DFT results

| compound | system | method | remark | fracture-surface segregation energy of a substitutional solute relative to bulk RuAl, solute on the RuAl side (negative if bound) [eV] |
|---|---|---|---|---|
| Ti substituting for Al at the coincidence interface of RuAl(110) with Ta-terminated WC-type TaN(0001) | 1 solute per 1.51 nm², 6:10 surface unit cell match, twist angle 24.7°, TaN strain 1.6% and -0.5% | r2SCAN | not checked against measurements; an idealized interface, with no sites tried inside the TaN; the host has moments that may be an artifact; the conductor would break within itself first | -0.07 |